Simulation summary

formula & case & functional & remark & mean length of the stretching bonds [Å] \\
\hline
amorphous SiO$_2$ with 4.1 OH/nm² & band of the O-H stretch of OH bonded to Si (2 modes per cell) at the reacting site before the step O-H* + SiMe2(NMe2)2 → O-SiMe(NMe2)2* + CH4, 1.5 nm² per periodic cell & rev-vdW-DF2 & one small patch, and a learned potential made the glass & 0.970 \\